Calculated properties

| crystal | symmetry | case | theory | remark | result |
|---|---|---|---|---|---|
| Al₅Rh₂Ti | No. 8 | +0.8% uniaxial strain along [001] | HSE06 | - | density of states within about 0.2 eV of the Fermi level 0.370 states/eV per atom |
| MoHfSi | No. 62 | - | WC | - | density of states within about 0.4 eV of the Fermi level 0.456 states/eV per atom |
| Ca₄PS₂Cl | No. 139 | - | PET-OMAD-S (machine-learned potential) | without LO-TO splitting | highest zone-center phonon 307 cm-1 |
| PtMnS₂ | No. 166 | - | PET-OMat-S (machine-learned potential) | - | formation energy -0.41 eV/atom |
| phi-AgIn2 | I4/mcm | +0.75% uniaxial strain along [001] | r²SCAN | - | density 8.295 g/cm³; mean distance to the nearest neighbour 2.937 Å; longest distance from Ag to its first shell of neighbours 2.961 Å; mean transverse strain -0.202 % |
| Au₅Nb | No. 65 | +2% biaxial strain in the (001) plane, other dimensions held | r²SCAN+SOC | - | density of states within about 0.2 eV of the Fermi level 0.793 states/eV per atom; energy relative to the unstrained cell 13.74 meV/atom; mean in-plane stress, positive in tension 5.966 GPa |
| HfTiVSe6 | P3m1 | - | LDA | doubtful: it includes the strain energy of another functional's geometry | formation energy -1.01 eV/atom |
| D019 Ti3In | P63/mmc | +1% biaxial strain in the (0001) plane | SOGGA11 | - | volume 19.3 Å³/atom |
| Ta₂ZrC₃ | No. 139 | - | PBEsol | - | volume 11.5 Å³/atom |
| ZrVS₂Se₂ | No. 164 | at 3 GPa | rev-vdW-DF2 | - | volume 19.7 Å³/atom |
| PbTlBr₃ | No. 221 | - | LAK | - | theoretical smallest direct gap 2.280 eV |
| Ba2LaIrO6 | C2/m | - | vdW-DF-cx | - | magnetic moment 0.19 μB/atom |
| PbK₂I₄ | No. 74 | - | HSE06 | - | volume 44.1 Å³/atom |
| β-InSe | No. 194 | -1% uniaxial strain along [0001] | rVV10 | - | volume 30.7 Å³/atom |
| AlIrCa₂O₆ | No. 12 | - | TPSS | - | density of states within about 0.2 eV of the Fermi level 0.631 states/eV per atom; largest spin moment on one atom 0.000 μB |
| Ru₃Ge | No. 225 | - | GAM | doubtful: the cell is unstable against strain in DFT | bulk modulus 213 GPa |
| ZrTi2SnS8 | P2 | - | GFN1-xTB (tight binding) | doubtful: it relaxed to a cell whose proportions differ from the given one's by over 8% | lowest optical phonon at the zone centre (negative if imaginary) 72.50 cm⁻¹ |
| Ga₂V₃HfC₂ | No. 156 | - | r²SCAN | - | density of states within about 0.2 eV of the Fermi level 0.514 states/eV per atom |
| Al6O | R-3m | - | MACE-MPA-0 (machine-learned potential) | without LO-TO splitting | highest zone-center phonon 624 cm-1 |
| NaUSe4 | R-3m | - | MS-PBEl | doubtful: this method may have relaxed the cell to another structure than the given one | density of states within about 0.2 eV of the Fermi level 0.830 states/eV per atom |
| NiCuRb₂Cl₆ | No. 164 | +2% biaxial strain in the (0001) plane, other dimensions held | MGGAC | - | theoretical band gap 0.00 eV |
| Ag₄V | No. 12 | - | PET-OMat-S (machine-learned potential) | - | volume 17.4 Å³/atom |
| Xe | Fm-3m | - | LDA | - | Poisson's ratio (Hill average) 0.283 |
| fluorite-type Al₂Au | - | -2% uniaxial strain along [110] | EAM (force field) | - | energy relative to the unstrained cell -9.684 meV/atom; uniaxial stress, positive in tension 1.778 GPa |